Simulation summary

r2SCAN+rVV10 run on Ag2PbS4Zn [I-4] finished: calculated density = 5.49 g/cm^3, energy relative to the most stable decomposition products = 111 meV atom⁻¹, cohesive energy of the solid = 3.28 eV atom⁻¹
r2SCAN+rVV10 run on BiO3Tl [Pcca] finished: calculated density = 9.44 g/cm^3, energy relative to the most stable decomposition products = 51 meV atom⁻¹, cohesive energy of the solid = 3.73 eV atom⁻¹